LAK on r2SCAN geometries gives an O atom (bonded to 2 In, 1 Ga and 2 Zn at 2.08 to 2.33 Å) in amorphous In-Ga-Zn-O (In:Ga:Zn = 3:1:1) (pristine structure from quench run 8) (remark: such values missed their lab check; a learned potential made the glass) a quadrupole coupling C_Q of ¹⁷O of 1.98 MHz.

RPBE//rev-vdW-DF2 predicts that chd adsorbed on Al/Ru-terminated RuAl(110) (chd: 1,3-cyclohexadiene) (remark: the same calculation in rev-vdW-DF2 missed its lab check) has an adsorption energy (negative if bound) of -0.72 eV and a formation energy (against CH4(g) and H2(g)) of 6.54 eV.